Simulation summary

substitutional La on the Hf site with a paired O vacancy at the 180° domain boundary on the (100) plane in polar Pca2₁ HfO2, reversed-tetragonal wall with registered polar layers, Q = +1, defect parts at (0, 0, 0) and (-0.25, -0.25, 0.25) in the non-polar parent's cell, O on a 3-fold site, one defect per 51 Å² of domain wall, DW motion with oxygen crossing the cation layer | r2SCAN+rVV10 (remark: not checked against measurements) | clean-wall barrier for an equal wall area 0.097 eV
Ta in place of Hf at the 180° domain wall on (100) in polar orthorhombic (Pca21) HfO2, with the tetragonal pattern reversed and the polar layers in register, charge +1, defect at (0, 0, 0) of the non-polar parent's cell, one defect per 51 Å² of wall, wall moving with oxygen crossing the cation plane | r2SCAN+rVV10 (remark: not checked against measurements) | clean-wall barrier for an equal wall area 0.097 eV
substitutional Ce_Hf defect at the (010) 180° domain wall of Pca2_1 Hf0.5Zr0.5O2, wall preserving the tetragonal pattern and polar-layer registry, alternating cation layers stacked along c, defect of charge 0 at (0, 0, 0) in the nonpolar parent cell, one per 53 Å² of wall, oxygen shifting only within its metal tetrahedron as the wall advances | r2SCAN+rVV10 (remark: not checked against measurements) | clean-wall barrier for an equal wall area 0.141 eV
substitutional Cr_Hf defect at the (010) 180° domain wall of Pca2_1 Hf0.5Zr0.5O2, opposite sign of tetragonal distortion in the two domains, no polar-layer offset, local Pbca structure, cations layered along [001], defect of charge -1 at fractional coordinates (0, 0, 0) of the paraelectric parent, wall area 53 Å² per defect, oxygen crosses the cation plane as the wall moves | HSE06 on r2SCAN+rVV10 geometries (remark: not checked against measurements) | clean-wall barrier for an equal wall area 0.849 eV
wurtzite AlN with Mn replacing Al at the 180° domain wall on (11-20), armchair 180° wall, charge state -1, A = 107 Å² per defect, wall moved as a whole and held flat | r2SCAN on r2SCAN+rVV10 geometries (remark: not checked against measurements) | clean-wall barrier for an equal wall area 2.048 eV
substitutional Al_Hf defect at the (010) 180° domain wall of Pca2_1 HfO2, tetragonal pattern preserved, polar layers aligned, ε = +1% biaxial ⊥ polar axis, q = -1, site (0, 0, 0) in the non-polar parent cell, 53 Å² of wall per defect, O kept within its cation tetrahedron during wall motion | r2SCAN+rVV10 (remark: not checked against measurements) | clean-wall barrier for an equal wall area 0.315 eV
wurtzite GaN with Zn replacing Ga at the 180° domain wall on (21-30), IDB* wall with one kink per 2.5 unit cells, moving by kink propagation, q = -1, wall area per defect 87 Å² | PBEsol on r2SCAN+rVV10 geometries (remark: not checked against measurements) | clean-wall barrier for an equal wall area 1.095 eV
substitutional N_O defect at the (010) 180° domain wall of Pca2_1 ZrO2, tetragonal motif maintained across the boundary, polar layers not offset, defect with charge -1 at (0.25, 0.25, 0.25) in the paraelectric parent cell, O site in 4-fold coordination, 54 Å² of boundary per defect, boundary motion via O ions shifting inside their own cation tetrahedra | r2SCAN+rVV10 (remark: not checked against measurements) | clean-wall barrier for an equal wall area 0.096 eV